First-principles data

Calculations on MoO2Cl2 adsorbed on bare Ti-terminated TiN(111) (molecularly adsorbed at 1.08 per nm²) with r2SCAN+rVV10 (remark: partly dissociated, with a bond stretched by over 18%; the slab's magnetism is unchecked; the slab's magnetism is probably much exaggerated; at best metastable, as a reacted form is lower in r2SCAN+rVV10) yield a shortest interfacial Cl-Ti bond, adsorbate Cl to substrate Ti of 2.52 Å, a shortest interfacial Mo-Ti bond, adsorbate Mo to substrate Ti of 2.45 Å, a shortest interfacial O-Ti bond, adsorbate O to substrate Ti of 2.00 Å, a maximum adsorption-induced Mo–Cl bond length change of 0.451 Å and a maximum adsorption-induced Mo–O bond length change of 0.421 Å.
Calculations on NbCl5 adsorbed on bare C54-TiSi2(001) (coverage 0.64 per nm², intact) with rev-vdW-DF2 (remark: the thin slab distorts; the surface is metastable, as it has a lower form) yield a shortest interfacial Cl-Ti bond, adsorbate Cl to substrate Ti of 2.37 Å.